Calculated properties

crystal & space group & method & interband part of Im ε(ω) at a photon energy of 3 eV & interband part of Im ε(ω) at a photon energy of 5 eV \\
\hline
Ba2InGe2 & C2/m & r2SCAN & 14 & 6.2 \\
YZr$_3$ intermetallic & No. 194 & r2SCAN & 16 & 6.2 \\